DFT results

[PBE+D3(BJ)] orthorhombic GeSbSe (Pnna): distance from selenium to the furthest atom in its first coordination sphere = 2.408 Å
[GGA-PBEsol] orthorhombic Cd₃SeTe₂ (Imm2), (001)-plane biaxial strain: +0.75%: distance from selenium to the furthest atom in its first coordination sphere = 2.677 Å, perpendicular strain ε_⊥ along the (001) normal = -1.065 %
[GGA-PBEsol] SnGeSeTe (Amm2), -2.25% biaxial strain in the (001) plane: distance from selenium to the furthest atom in its first coordination sphere = 3.123 Å, perpendicular strain ε_⊥ along the (001) normal = 0.097 %
[PBE+D3(BJ)] monoclinic SnPt₃Se₈ (C2/m), (100)-plane biaxial strain: +1%: distance from selenium to the furthest atom in its first coordination sphere = 2.724 Å, perpendicular strain ε_⊥ along the (100) normal = -1.602 %
[PBE+D3(BJ)] monoclinic HfZr₂TaSe₈ (P2/m), -2.4% strain applied along the [001] axis: distance from selenium to the furthest atom in its first coordination sphere = 2.675 Å, ⟨ε_⊥⟩ = 0.221 %
[GGA-PBEsol] monoclinic Tl₃AsSe₂S (Cm), at 4 GPa: distance from selenium to the furthest atom in its first coordination sphere = 2.414 Å, volume change = -10.66 %
[rVV10] monoclinic WPtSe₄ (P2/m), at 1.5 GPa: distance from selenium to the furthest atom in its first coordination sphere = 2.615 Å, volume change = -3.161 %
[PBE+D3(BJ)] monoclinic InGaSeTe (Cm), (100)-plane biaxial strain: -0.75%: distance from selenium to the furthest atom in its first coordination sphere = 2.647 Å, perpendicular strain ε_⊥ along the (100) normal = 0.566 %
[GGA-PBE] cubic ordered HgSe₀.₂₅Te₀.₇₅ (P4̄3m), -3.6% strain along [111], no Poisson relaxation (remark: doubtful): distance from selenium to the furthest atom in its first coordination sphere = 2.785 Å
[GGA-PBE] orthorhombic MgCd₂SSe₂ (Imm2), (001)-plane biaxial strain: -1.2%: distance from selenium to the furthest atom in its first coordination sphere = 2.665 Å, perpendicular strain ε_⊥ along the (001) normal = 1.662 %
[PBE+D3(BJ)] Mo2Se3Te (Pmm2), -2.25% biaxial strain in the (010) plane: distance from selenium to the furthest atom in its first coordination sphere = 2.527 Å, perpendicular strain ε_⊥ along the (010) normal = 1.051 %
[r²SCAN] monoclinic SnSSe (Cc), -1.6% strain applied along the [010] axis: distance from selenium to the furthest atom in its first coordination sphere = 2.542 Å, ⟨ε_⊥⟩ = 0.334 %
[GGA-PBEsol] monoclinic Cs₃Bi₇Se₁₂ (Cm), -1% strain applied along the [100] axis: distance from selenium to the furthest atom in its first coordination sphere = 3.185 Å, ⟨ε_⊥⟩ = 0.277 %
[r²SCAN+D3(BJ)] monoclinic ordered WSe₀.₂₅S₁.₇₅ (Cm), (100)-plane biaxial strain: -2%: distance from selenium to the furthest atom in its first coordination sphere = 2.514 Å, perpendicular strain ε_⊥ along the (100) normal = 0.798 %
[rev-vdW-DF2] SnGeSe2 (Pmc21), -1.5% biaxial strain in the (001) plane: distance from selenium to the furthest atom in its first coordination sphere = 2.860 Å, perpendicular strain ε_⊥ along the (001) normal = 0.620 %
[GGA-PBEsol] orthorhombic Sc₂ZrAs₂Se₂ (Pmmm): distance from selenium to the furthest atom in its first coordination sphere = 2.683 Å
[rev-vdW-DF2] monoclinic W₃MoSe₄Te₄ (Pm), +1.2% strain applied along the [100] axis: distance from selenium to the furthest atom in its first coordination sphere = 2.563 Å, ⟨ε_⊥⟩ = -0.256 %
[GGA-PBEsol] HfZrTi2Se8 (Pmm2), +1% biaxial strain in the (001) plane: distance from selenium to the furthest atom in its first coordination sphere = 2.688 Å, perpendicular strain ε_⊥ along the (001) normal = -0.585 %
[rev-vdW-DF2] orthorhombic ordered GeS₀.₅Se₀.₅ (Pmn2₁): distance from selenium to the furthest atom in its first coordination sphere = 2.598 Å
[PBE+D3(BJ)] monoclinic Mo₃VS₇Se (Cm), at 6 GPa: distance from selenium to the furthest atom in its first coordination sphere = 2.485 Å, volume change = -8.118 %
[GGA-PBEsol] orthorhombic Se₂MoO₉ (Cmmm), at 3 GPa: distance from selenium to the furthest atom in its first coordination sphere = 1.831 Å, volume change = -2.297 %
[GGA-PBEsol] orthorhombic SnGe₃SSe₃ (Pmm2), at 2 GPa: distance from selenium to the furthest atom in its first coordination sphere = 3.006 Å, volume change = -3.585 %
[rVV10] orthorhombic ordered SnS₀.₅Se₀.₅ (Pmn2₁), at 2 GPa: distance from selenium to the furthest atom in its first coordination sphere = 2.815 Å, volume change = -5.522 %
[GGA-PBEsol] Sn4S2TeSe (Pm), at 1.5 GPa: distance from selenium to the furthest atom in its first coordination sphere = 2.777 Å, volume change = -3.946 %